DFT results

## Lu8Y7MoO18(O2)7 (space group Cm)
r2SCAN results
density: 7.36 g cm⁻³
cohesive energy (E_coh): 6.42 eV per atom